Zn2Pt3NiLa4 in Cm was studied in AM05 (remark: doubtful: it includes the strain energy of another functional's geometry), where its formation energy referenced to the Immm phases of La2Ni2Zn and La2Pt2Zn equals -1.195 meV atom⁻¹.

Zn2PtNi3La4 in Cm was studied in AM05 (remark: doubtful: it includes the strain energy of another functional's geometry), where its formation energy referenced to the Immm phases of La2Ni2Zn and La2Pt2Zn equals -0.467 meV atom⁻¹.